Simulation summary

compound & system & method & remark & Ni-C distance in the transition state (breaking bond) [Å] & magnitude of the transition state's imaginary frequency (rigid slab) [cm-1] & net Bader charge on the adsorbate in the transition state [e] & zero-point correction to the forward barrier [eV] \\
\hline
reaction Ni(CH2CHCH2)(Cp)* → Ni(CH2CHCH2)* + (Cp)* on Ni/Si-terminated NiSi(111) precovered with 4.3 I per nm² & surface cell area 1.16 nm² & rev-vdW-DF2 & the layer rearranges into a higher form than its reference, and a lower one may exist; DFT didn't follow the whole path & 2.02 & 43 & -0.53 & -0.07 \\
surface reaction Ni(C₂H₄)Cl_ads → NiCl_ads + C₂H₄_ads on Ni₂Al₃(10-11), Al termination & - & rev-vdW-DF2 & the barrier may be too low, as DFT didn't follow the whole path & 3.53 & 47 & -3.56 & -0.01 \\
the reaction Ni(CH2CHCH2)(Cp)* → Ni(Cp)* + CH2CHCH2* on Si-terminated NiSi2(111) precovered with 5.2 I per nm² & 1.15 nm² cell & rev-vdW-DF2 & - & 2.40 & 85 & -0.30 & -0.08 \\